[r²SCAN+rVV10] In10SnS14 (Pm), (001) surface (remark: may be polar): surface energy = 0.49 J/m^2
[r²SCAN] Au3Ga5Al (P3m1), (0001) slab: surface energy = 0.78 J/m^2
[r²SCAN+rVV10] Bi3Sb5Te3Se9 (P2_1/m), (001) slab: surface energy = 0.14 J/m^2
[r²SCAN] ordered V3In0.5Ga0.5 (P4/mmm), (100) slab (remark: may be polar): surface energy = 2.18 J/m^2
[r²SCAN+D4] As2Te3 (Ia-3), (211) surface: surface energy = 0.27 J/m^2
[r²SCAN] NaSbF6 (Ia-3), (100) slab: surface energy = 0.21 J/m^2
[PBEsol] ScHf2Ni9 (R-3m), (02-21) slab, non-spin-polarized: surface energy = 2.41 J/m^2
[r²SCAN] Ba2Sr2MnFeTaWO12 (R3), (10-14) slab: surface energy = 1.08 J/m^2
[r²SCAN] LiAgTi2N2S2 (Pmm2), (103) surface: surface energy = 0.75 J/m^2
[r²SCAN] Ta3C2 (R-3m), (01-18) surface: surface energy = 2.61 J/m^2
[r²SCAN+rVV10] Hf9Ta10O16H13 (I-4m2), (105) slab: surface energy = 2.12 J/m^2
[r²SCAN] LaCuRe2O6 (R32), (01-12) surface: surface energy = 1.16 J/m^2
[r²SCAN] hexagonal BiPO4 (P3_121), (10-10) slab: surface energy = 0.56 J/m^2
[PBEsol] Nb2Mn3Be (R-3m), (0001) slab, non-spin-polarized: surface energy = 3.21 J/m^2
[r²SCAN] Na5LiB6O12 (C2), (100) slab: surface energy = 0.77 J/m^2
[r²SCAN] Mn2O(PO4) (C2/c), (10-1) surface: surface energy = 0.92 J/m^2
[r²SCAN] TaNb4Fe4P4 (I4/m), (101) slab: surface energy = 2.43 J/m^2
[r²SCAN] Fe6NiIr3 (R3m), (10-14) surface: surface energy = 2.40 J/m^2
[r²SCAN] Mo3B (Cmcm), (041) surface: surface energy = 2.93 J/m^2
[r²SCAN+rVV10] Th2AsON (P3m1), (11-22) slab: surface energy = 1.52 J/m^2
[r²SCAN] chalcopyrite ZnGeSb2, (100) slab: surface energy = 0.63 J/m^2
[r²SCAN+rVV10] ScNbMn4 (R3m), (02-21) slab: surface energy = 2.05 J/m^2
[r²SCAN] V2Fe3RuBeSi (Pmm2), (001) surface, no spin: surface energy = 3.56 J/m^2
[r²SCAN] AgGaS2 (I4/mcm), (211) slab (remark: perhaps lowered by a distortion): surface energy = 0.18 J/m^2